First-principles data

Compound & System & Method & Remark & Change in the ferromagnetic slab's spin moment on coating [μB per molecule] \\
\hline
bare (111)-oriented nickel surface & ordered monolayer of the amine C18H39N (R-NH2 → RNH2*, R = octadecyl), areal density 3.85 nm⁻², 1-molecule supercell & rev-vdW-DF2 & not checked against measurements; uncertain by about 0.2 μB & -0.2 \\